AuCu3Sn4 (P-3m1), (10-10) surface, 7.2 Å film by MACE-MPA-0 (machine-learned potential) -> surface energy 0.57 J/m²
CsCuO₂ (Cmcm), Zn_Cu center, 25% Zn by LDA+U -> net spin moment of the cell 1 μB, largest spin moment on one atom 0.145 μB
alpha-quartz GeO₂ by MACE-MPA-0 (machine-learned potential) -> highest zone-centre vibration of the computed cell 850.8 cm⁻¹
ordered Hf₀.₅Zr₀.₅O₂ (010) (Pc), 5.0 Å film by HSE06@PBE -> ionization potential 8.40 eV
GaAl5As6 (Cm), Ge substituting for As (site 2 of 6), 1 in 18 by optB86b-vdW (remark: doubtful) -> net spin moment of the cell 0.188 μB, largest spin moment on one atom 0.026 μB
Pt5ZnP (P4/mmm), neutral Pt interstitial, 28-atom cell by DFT (PBE) -> largest shift of a host atom 1.671 Å
ordered WSe₁.₂₅Te₀.₇₅ (P3m1), Bi_Se center (site 3 of 5), 1 in 15 by hybrid DFT (HSE06) -> calculated widest gap near the Fermi level 0.822 eV, calculated gap between filled and empty levels 0.000 eV
CaCuP (P6₃/mmc), Cu_P[0] center, 24-atom cell by r²SCAN+D3(BJ) -> density of states within about 0.4 eV of the Fermi level 0.216 states/eV per atom